First-principles data

Compound, Case, Functional, Remark, Result
AlH(CH3)2 adsorbed on Al/Ni-terminated NiAl(110) precovered with 8.5 CO per nm², 0.94 nm² cell, RPBE//rev-vdW-DF2, the same calculation in rev-vdW-DF2 missed its lab check on clean surfaces, energy of adsorption (negative = exothermic) 0.45 eV
TMA adsorbed on H-terminated Si(110) with one H per outermost Si atom, molecularly adsorbed at 0.80 per nm², RPA+rSE@PBEsol//r²SCAN+rVV10, "not checked against measurements; counts from the monomer, though the vapour can be largely dimers", "adsorption energy, defined as E(adsorbate/surface) − E(surface) − E(free adsorbate) -0.44 eV"
"SiH3(NMe2) adsorbed on bare NiSi(010), in the setting Pnma, whose b is the shortest axis", molecularly adsorbed at 0.89 per nm², r²SCAN+rVV10, "not checked against measurements; the thin slab distorts; the surface is metastable, as it has a lower form", "adsorption energy, defined as E(adsorbate/surface) − E(surface) − E(free adsorbate) -2.26 eV"
H₂S/β-Si₃N₄(0001) with 6.0 NH₂ and 6.0 NH per nm², molecularly adsorbed at 0.67 per nm², r²SCAN+rVV10, not checked against measurements, "adsorption energy, defined as E(adsorbate/surface) − E(surface) − E(free adsorbate) -0.32 eV"
ZrCp(NMe2)3 adsorbed on bare Ni(111), molecularly adsorbed at 1.20 per nm², r²SCAN+rVV10, this method missed its lab check, "adsorption energy, defined as E(adsorbate/surface) − E(surface) − E(free adsorbate) -2.50 eV"
"atomic O adsorbed on fluorinated hexagonal La2O3(0001), with 15.0 F per nm²", at an adsorbate coverage of 0.83 per square nanometre, RPBE-D3//r²SCAN+rVV10, "not checked against measurements; the clean slab may have lower forms; one of several forms of this termination; the surface is metastable, as it has a lower form; a bond of the surface opens", "adsorption energy, defined as E(adsorbate/surface) − E(surface) − E(free adsorbate) -2.74 eV; E_ads (vs. ½ O₂) 0.15 eV"
MeCpH adsorbed on Ir(211), MeCpH: 1-methylcyclopentadiene, optB88-vdW//rev-vdW-DF2, the same calculation in rev-vdW-DF2 missed its lab check, energy of adsorption (negative = exothermic) -3.30 eV; formation energy relative to CH₄(g) and H₂(g) 3.15 eV
"SiH(NMe2)3 adsorbed on fluorinated wurtzite ZnO(10-10), with 11.9 F per nm²", "coverage 0.75 per nm², intact", RPBE-D3//r²SCAN+rVV10, "not checked against measurements; the surface is metastable, as it has a lower form; a bond of the surface opens", "adsorption energy, defined as E(adsorbate/surface) − E(surface) − E(free adsorbate) -1.50 eV"